- clean (110)-oriented GaAs surface, surface As atom (bonded to 3 Ga, and to Ru of the adsorbate; 0.1 Å below the adsorbate-free surface's top heavy atom) beside intact adsorbed RuO4, at a coverage of 0.74/nm²: PBEsol ΔSCF on r2SCAN+rVV10 geometries (remark: its lab check passed, but had no case like this; partly dissociated, with a bond stretched by over 18%; a bond of the surface opens) E_B(As 3d5/2) − E_B(substrate As 3d5/2) 0.45 eV